DFT (r2SCAN) predicts that calcite-type SrCO3 (R-3c) has a calculated band gap of 5.34 eV.

DFT (r2SCAN) predicts that quadruple perovskite LaCu₃Ru₄O₁₂ has a calculated band gap of 0.00 eV.

hybrid DFT (HSE06) predicts that 8H-zinc(II) sulfide has a calculated band gap of 3.39 eV. In experiments on it, the band gap is 3.83 eV (8H).

DFT (r2SCAN) predicts that Pr₂Co₂SnC (Immm) (remark: 4f levels left out) has a calculated band gap of 0.00 eV.